DFT results

At the B3LYP-D4/C-PCM level, transition state 2 in the aqueous-phase scission of the Si-Si bond of Si(SiH3)3-SiH3, a cluster model of Si, by the NH2O⁻ anion (3 further explicit waters, etchant at 1 mol/L, associative path; at this point: Si-Si breaks) shows an interatomic distance r(Si-Si) for the bond to the departing group of 3.498 Å and an abs(ν_imag) of 119 cm-1.

According to B3LYP-D4/C-PCM, the first intermediate in the aqueous cleavage of the Si-Si bond of Si(OH)3-Si(OH)3 (a cluster model of silicon) by F⁻ (3 further explicit waters, etchant at 1 mol/L, associative path; at this point: adduct) has an interatomic distance r(Si-Si) for the bond to the departing group of 2.359 Å, a new Si–F bond length of 1.818 Å and a new bond–leaving group bond angle of 87 deg.